When a thin film exposing the (100) face of Ta8Pd (roughly 10 Å in thickness, outermost Ta sites occupied by Nb) is calculated with PBEsol, the average nearest-neighbor distance is 2.709 angstrom, the thickness t measured between outermost atomic centres is 7.822 angstrom and the distance from a substituent to the closest unsubstituted atom of the slab is 2.760 angstrom. When an ordered Rb0.8K0.2F(100) slab (I4/mmm) (7.9 Å thin film) is calculated with HSE06, the average nearest-neighbor distance is 2.671 angstrom, the distance between the top and bottom atomic planes of the slab is 6.011 angstrom and the separation of the closest pair of atoms is 2.589 angstrom. When a V4Al5(001) slab (I4/mmm) (3.5 Å thin film) is calculated with r²SCAN, the average nearest-neighbor distance is 2.536 angstrom, the distance between the top and bottom atomic planes of the slab is 2.026 angstrom and the separation of the closest pair of atoms is 2.347 angstrom. We ran PBEsol on a Mn3Ir(111) slab (Pm-3m) (6.2 Å thin film) (remark: doubtful) and found that its average nearest-neighbor distance is 2.498 angstrom, its distance between the top and bottom atomic planes of the slab is 4.090 angstrom and its separation of the closest pair of atoms is 2.494 angstrom. When an isolated sheet of Mg2Al2S3Te2 (P-3m1) (2 layers thick) is calculated with HSE06+D3, the average nearest-neighbor distance is 2.419 angstrom, the thickness t measured between outermost atomic centres is 28.45 angstrom and the average layer-to-layer distance is 16.08 angstrom. We ran r²SCAN on a Cr2Pd2C(10-11) slab (R-3m) (4.8 Å thin film) (remark: doubtful) and found that its average nearest-neighbor distance is 2.206 angstrom, its distance between the top and bottom atomic planes of the slab is 3.980 angstrom and its separation of the closest pair of atoms is 1.922 angstrom. When a MgCd4Se2Te3(11-20) slab (R3m) (6.7 Å thin film) is calculated with HSE06, the average nearest-neighbor distance is 2.688 angstrom, the distance between the top and bottom atomic planes of the slab is 5.067 angstrom and the separation of the closest pair of atoms is 2.589 angstrom. When a Rb2PdBr4Cl2(101) slab (I4/mmm) (5.9 Å thin film) is calculated with HSE06, the average nearest-neighbor distance is 2.622 angstrom, the distance between the top and bottom atomic planes of the slab is 2.974 angstrom and the separation of the closest pair of atoms is 2.322 angstrom. We ran r²SCAN on a SrPd2Al(10-10) slab (P63/mmc) (3.8 Å thin film) and found that its average nearest-neighbor distance is 2.623 angstrom, its distance between the top and bottom atomic planes of the slab is 3.522 angstrom and its separation of the closest pair of atoms is 2.561 angstrom. When the (100) surface of CaAlSiN3 (P21) (4.9 Å film) is calculated with HSE06, the average nearest-neighbor distance is 1.861 angstrom, the distance between the top and bottom atomic planes of the slab is 3.826 angstrom and the separation of the closest pair of atoms is 1.722 angstrom. We ran HSE06 on a KLuO2(11-20) slab (P63/mmc) (6.7 Å thin film) and found that its average nearest-neighbor distance is 2.227 angstrom, its distance between the top and bottom atomic planes of the slab is 6.602 angstrom and its separation of the closest pair of atoms is 2.062 angstrom. When a Ti2NbRh3(110) slab (P4/mmm) (4.1 Å thin film) is calculated with r²SCAN, the average nearest-neighbor distance is 2.547 angstrom, the distance between the top and bottom atomic planes of the slab is 2.236 angstrom and the separation of the closest pair of atoms is 2.489 angstrom. We ran HSE06 on a B2NP(100) slab (Pmn21) (4.3 Å thin film) and found that its average nearest-neighbor distance is 1.592 angstrom, its distance between the top and bottom atomic planes of the slab is 3.527 angstrom and its separation of the closest pair of atoms is 1.438 angstrom. When the (010) surface of Pd2SnP (Pnma) (9.2 Å film) is calculated with r²SCAN, the average nearest-neighbor distance is 2.446 angstrom, the distance between the top and bottom atomic planes of the slab is 7.456 angstrom and the separation of the closest pair of atoms is 2.271 angstrom. When a B-tantalum(V) oxide(001) slab (C2/c) (10.7 Å thin film) is calculated with PBEsol, the average nearest-neighbor distance is 1.874 angstrom, the distance between the top and bottom atomic planes of the slab is 11.23 angstrom and the separation of the closest pair of atoms is 1.743 angstrom. When an Al2GeS(110) slab (I-42d) (7.9 Å thin film) is calculated with r²SCAN, the average nearest-neighbor distance is 2.374 angstrom, the distance between the top and bottom atomic planes of the slab is 6.782 angstrom and the separation of the closest pair of atoms is 2.321 angstrom. When a Fe3Al2Si(10-10) slab (P63/mmc) (12.4 Å thin film) is calculated with r²SCAN, the average nearest-neighbor distance is 2.442 angstrom, the distance between the top and bottom atomic planes of the slab is 11.17 angstrom and the separation of the closest pair of atoms is 2.280 angstrom. We ran r²SCAN on an Y4Zn3Sn(10-10) slab (R-3m) (7.3 Å thin film) and found that its average nearest-neighbor distance is 2.994 angstrom, its distance between the top and bottom atomic planes of the slab is 5.866 angstrom and its separation of the closest pair of atoms is 2.899 angstrom. We ran r²SCAN on the (110) surface of NbAu (P4/mmm) (12.0 Å film) and found that its average nearest-neighbor distance is 2.826 angstrom, its distance between the top and bottom atomic planes of the slab is 10.11 angstrom and its separation of the closest pair of atoms is 2.758 angstrom. When a MgCdSSe(110) slab (P4/mmm) (16.3 Å thin film) is calculated with HSE06, the average nearest-neighbor distance is 2.658 angstrom, the distance between the top and bottom atomic planes of the slab is 14.23 angstrom and the separation of the closest pair of atoms is 2.481 angstrom. When the (010) surface of CN (Pnnm) (10.6 Å film) is calculated with r²SCAN, the average nearest-neighbor distance is 1.410 angstrom, the distance between the top and bottom atomic planes of the slab is 8.734 angstrom and the separation of the closest pair of atoms is 1.376 angstrom. When the (10-10) surface of CsCaI3 (caesium calcium iodide) (R-3c) (5.0 Å thin film) is calculated with HSE06, the average nearest-neighbor distance is 3.147 angstrom, the distance between the top and bottom atomic planes of the slab is 3.805 angstrom and the separation of the closest pair of atoms is 2.950 angstrom. We ran HSE06 on the (010) surface of Ga2O3 (Pbcn) (5.0 Å film) and found that its average nearest-neighbor distance is 1.869 angstrom, its distance between the top and bottom atomic planes of the slab is 4.159 angstrom and its separation of the closest pair of atoms is 1.791 angstrom. We ran HSE06 on a Mg2Cd2S3Se(010) slab (Cm) (6.2 Å thin film) and found that its average nearest-neighbor distance is 2.445 angstrom, its distance between the top and bottom atomic planes of the slab is 4.668 angstrom and its separation of the closest pair of atoms is 2.360 angstrom.